Simulation summary

PtZr₂HfSe₈ (space group P1) by rev-vdW-DF2 -> ΔHf -1.07 eV/atom
SnHgCu₂S₄ (space group I-42m) by r²SCAN-L -> ΔHf -0.37 eV/atom
SeBr3 (space group Cm) by rev-vdW-DF2 -> calculated Eg 1.23 eV
Al₂Cd₂Se₃Te₂ (space group P-3m1) by PET-OMAD-S+D3(BJ) (machine-learned potential) -> elastic stiffness constant C44 14.67 GPa, VRH Poisson's ratio 0.315
Cr₂FeSrO₈ (space group P-3m1), +1% uniaxial strain along [11-20] by DFT-PBEsol -> mean density of states in a window of roughly ±0.4 eV centred on EF 0.258 states/eV per atom, spin polarization near the Fermi level -97.87 %, max. atomic spin moment ms 3.420 μ_B, strain energy 0.327 meV/atom, uniaxial stress (+ tensile, − compressive) 0.722 GPa
CuCo₂Ti₃ (space group P4/mmm), +1.5% shear strain between [001] and [100] by DFT-HSE06 -> calculated Eg 0.00 eV
CoRu₃NbTi₃ (space group P4mm) by DFT-PBEsol -> arithmetic mean of the Voigt and Reuss shear moduli 89.45 GPa, Hill-averaged Young's modulus 236.6 GPa, elastic stiffness constant C11 369.6 GPa, elastic stiffness constant C12 127.5 GPa, elastic stiffness constant C13 168.3 GPa, elastic stiffness constant C33 333.2 GPa
FeRuSr₂O₆ (space group C2/m), +1% uniaxial strain along [100], other dimensions held by DFT-PBEsol (remark: doubtful) -> uniaxial stress (+ tensile, − compressive) 2.238 GPa
W₂HfO₈ (space group P-3m1), +2% biaxial strain in the (0001) plane by rev-vdW-DF2 -> volume 15.5 Å3/atom
Cu₂Ca₂PAs (space group P-6m2) by OFR2 -> mean density of states in a window of roughly ±0.2 eV centred on EF 0.127 states/eV per atom
TaHfK₂O₆ (space group P4/mmm) by MACE-MPA-0 (machine-learned potential) (remark: without LO-TO splitting) -> highest-frequency Γ mode without LO–TO splitting 730 cm-1
NiPdSi (space group P4/nmm) by DFT-HSE06 (remark: without LO-TO splitting) -> highest-frequency Γ mode without LO–TO splitting 439 cm-1
ilmenite-type ZnGeO₃ (space group R-3), +1.5% shear strain between [0001] and [1-100] by DFT-r2SCAN -> calculated Eg 3.11 eV
WV₂HfO₁₀ (space group P4), at 5 GPa by DFT-PBEsol -> volume 12.2 Å3/atom
Cd₃SbBr₃ (space group Pm) by MACE-MPA-0 (machine-learned potential) -> bulk modulus 13 GPa
CO₂ (space group P4₂/mnm), at 2 GPa by PET-MAD-S 1.6+D3(BJ) (machine-learned potential) -> lowest zone-center optical phonon frequency (negative if imaginary) 125.8 cm-1